First-principles data

We ran PBEsol+D3(BJ)+SOC on IrB (Cmcm) (biaxial ε∥ = -1.5%, (010) plane) and found that its average DOS within approximately ±0.2 eV of the Fermi level is 0.124 states/eV per atom, its strain energy is 8.343 meV per atom and its ⟨σ∥⟩ (tension positive) is -8.221 GPa.